Simulation summary

- Fe₁₄AlSn (space group Cmmm), (010)-plane biaxial strain: -2%: PBEsol+DMFT largest persistent d-electron local moment in the paramagnet 2.084 μB, largest instantaneous d-electron local moment 2.464 μB
- CsLiZrF6 (space group P312), +1.5% biaxial strain in the (0001) plane: evGW0@r2SCAN calculated VBM–CBM gap 11.10 eV
- Nb₃SnS₅Se₃ (space group P3m1), at a pressure of 1 GPa: DFT-HSE06 calculated VBM–CBM gap 0.00 eV
- MnRh₂Al₄ (space group R3̄m): OFR2 density of states N(E) averaged over approximately E_F ± 0.2 eV 0.316 states/eV per atom, spin polarization around the Fermi energy -20.76 %, largest local magnetic moment (spin contribution) 3.127 μB
- VMnPd₆ (space group P4/mmm): DFT-r2SCAN volume 14.6 Å³/atom
- Sn5C2Ge3 (space group R3m): PET-OMAD-S (machine-learned potential) E_form 0.54 eV atom⁻¹
- BaZrF₆ (space group Fm3̄m), (110)-plane biaxial strain: -2.25%: TASK E_onset (α = 10 μm⁻¹) 9.202 eV, 589 nm reflectivity 1.924 %, refractive index at a wavelength of 589 nm 1.322, imaginary refractive index (589 nm) 0.000, refractive index at a wavelength of 193 nm 1.395, imaginary refractive index (193 nm) 0.000
- BaNiSe₃ (space group P6₃/mmc): DFT-r2SCAN (remark: doubtful: it includes the strain energy of another functional's geometry) E_form -0.99 eV atom⁻¹
- Ru₇Ga₃ (space group C2/m): DFT-HSE06 E_form -0.09 eV atom⁻¹
- KNiO₆I (space group P312): DFT-HSE06 volume 14.3 Å³/atom
- YRu₂Cu₃ (space group P6/mmm): DFT-HSE06 calculated VBM–CBM gap 0.00 eV
- AcLaTl2Te3Se (space group C2/m), +0.5% biaxial strain in the (001) plane: DFT-HSE06 distance from Te to its farthest first-shell neighbor 3.501 Å, out-of-plane strain ε_⊥ for the (001) orientation -0.455 %
- Mn₆GaSn (space group P4/mmm): SOGGA (remark: not the ground state; doubtful: the cells may be in different spin or electronic states, so their differences needn't come from the stated change) net magnetic moment μ 1.00 μB/atom
- AsS₃F (space group Pc): HSE06+D3 average first-shell bond length around the As site 1.742 Å
- Cd₂OSe (space group I4̄2d), at a pressure of 8 GPa: DFT-r2SCAN volume 19.9 Å³/atom
- POF (space group P21), +1.2% uniaxial strain along [001]: r2SCAN+D3(BJ) (remark: doubtful) effective mass of electrons 1.82 m_e
- Pd₄Co₄Si₃Ge (space group I4mm): PET-OMat-S (machine-learned potential) stiffness matrix element C44 54.35 GPa, Voigt-Reuss-Hill Poisson ratio ν_VRH 0.353, longitudinal acoustic velocity (polycrystalline average) 5.343 km s⁻¹, polycrystalline transverse sound velocity 2.547 km s⁻¹, Θ_D (elastic) 361.5 K
- Fe₁₃Ge₃ (space group Pm3̄m), -0.75% uniaxial deformation along [110]: DFT-r2SCAN theoretical density 8.153 g/cm3, nearest-neighbor distance averaged over all atoms 2.477 Å, shortest bond length from Fe to its first coordination sphere 2.455 Å, distance from Fe to its farthest first-shell neighbor 2.543 Å, mean transverse normal strain 0.363 %
- SrSnCuSe₃ (space group P2₁/m): PET-OMat-S (machine-learned potential) frequency of the lowest Γ-point optical mode (negative values denote imaginary frequencies) 35.01 1/cm
- wurtzite HgS (space group P63mc): HSEsol calculated VBM–CBM gap 0.36 eV [experimental value: HgS (red HgS, P3121): band gap 2.1 eV]
- Ca₃GeO₅ (space group P4̄3m): vdW-DF2 effective mass of electrons 0.42 m_e
- Fe3CoPdMn (space group P3m1), at 5 GPa: DFT-PBEsol calculated VBM–CBM gap 0.00 eV
- ScGa (space group Pnma): DFT-r2SCAN theoretical density 4.801 g/cm3, nearest-neighbor distance averaged over all atoms 2.689 Å, lattice parameter a 7.436 Å, unit-cell parameter b 3.896 Å, c-axis length 5.476 Å, average Ga-site bond length (2 nearest neighbors) 2.524 Å
- BaAuGa₂ (space group Cmcm): DFT-HSE06 E_form -0.55 eV atom⁻¹